Q: What does r2SCAN-D4/SMD//B3LYP-D4 give for the aqueous cleavage of the Si-N bond of Si(NH2)2-NH in the ring Si(NH2)2NH(SiH2NH)2 (a cluster model of silicon nitride) by F⁻ (3 further explicit waters, etchant at 1 mol/L, associative path) (remark: this method missed its lab check; ωB97M-V's Si-N barriers are far below those from measured etch rates)?
A: The free energy of activation ΔG_act (25 °C, max. rise from reactants or any prior minimum) is 69.7 kJ mol⁻¹ and the log10 of the reaction rate per bond in 1/s from the Eyring equation at 25 °C with 1 M etchant is 0.6.

Task: estimate the r2SCAN meta-GGA result for an O atom (bonded to 2 In and 2 Ga; 3.16 Å from the defect) at an O vacancy holding one H (charge -1; as H on metal; the missing O was bonded to 1 In, 1 Ga and 2 Zn; nearest metals Ga at 1.7 Å, Zn at 2.0 Å, Zn at 2.4 Å, In at 3.1 Å and Ga at 3.2 Å) in non-crystalline InGaZnO4 (remark: such values missed their lab check; a learned potential made the glass; it may ionize in a larger cell; metals trap two of the electrons, and in HSE06 such forms are almost never as stable as charge +1).
Answer: C_Q (e²qQ/h) of ¹⁷O 2.85 MHz and electric field gradient asymmetry parameter 0.69